Simulation summary

According to HSE, Na replacing Pb (site 2 of 7) in Pb7S3Se3Te (space group #8) (1 of 21 replaced) (remark: doubtful: it includes the strain energy of another functional's geometry) has a substitution energy of -0.45 eV.

At the r2SCAN+D3(BJ) level, Be replacing Mg (6-fold site) in PdMg2O4 (space group #74) (1 of 16 replaced) shows a substitution energy of 1.50 eV.

At the DFT-LDA level, As replacing Te (next to 3 Mg and 1 Zn) in Zn2MgSeTe2 (space group #156) (1 of 18 replaced) shows a substitution energy of 1.33 eV.

At the r²SCAN level, Se replacing As in Nb5TaAsP5 (space group #1) (1 of 4 replaced) shows a substitution energy of -0.22 eV.

At the BEEF-vdW level, Te substituting for As (site 2 of 2) in Ga2AsSb (space group P1) (1 in 8) (remark: doubtful) shows a substitution energy of 0.38 eV.

At the GGA-PBEsol level, In replacing Ga (next to 2 As and 2 P) in Ga5P2As2Sb (space group #5) (1 of 15 replaced) shows a substitution energy of 0.34 eV.

According to HSE, Se replacing Te in Pb7S6Te (space group #166) (1 of 4 replaced) (remark: doubtful: it includes the strain energy of another functional's geometry) has a substitution energy of -0.34 eV.

At the r²SCAN level, Ge replacing Si in K2SiP2 (space group #72) (1 of 6 replaced) shows a substitution energy of 0.62 eV.

According to r2SCAN+D3(BJ), Ta replacing Ga in GaS (space group #166) (1 of 14 replaced) has a substitution energy of 2.25 eV.

At the GGA-PBEsol level, Cl replacing Se (site 2 of 2) in Sc4Se3S (space group #65) (1 of 12 replaced) shows a substitution energy of 0.90 eV.

At the GGA-PBEsol level, Ga substituting for Si (4-fold site) in La2AuCu4Si3 (space group C222) (1 in 9) shows a substitution energy of 0.01 eV.

At the r2SCAN+SOC level, As replacing S in WCs2SBr5 (space group #107) (1 of 4 replaced) (remark: doubtful: it includes the strain energy of another functional's geometry) shows a substitution energy of 1.57 eV.

At the GGA-PBEsol level, Pt replacing Co (site 2 of 3) in Co7V (space group #187) (1 of 21 replaced) (remark: doubtful) shows a substitution energy of -0.27 eV.

According to SOGGA11, Si substituting for Al (site 8 of 15) in Co4Al13 (space group Pnnm) (1 in 78) (remark: doubtful: it includes the strain energy of another functional's geometry) has a substitution energy of 0.80 eV.

According to GGA-PBEsol, Lu replacing Sn in L12 SnPt3 (space group #221) (1 of 8 replaced) has a substitution energy of -2.58 eV.

At the OFR2 level, Au substituting for Ag (site 1 of 7) in NiAg11Sn4 (space group Pmm2) (1 in 22) (remark: doubtful: it includes the strain energy of another functional's geometry) shows a substitution energy of -0.20 eV.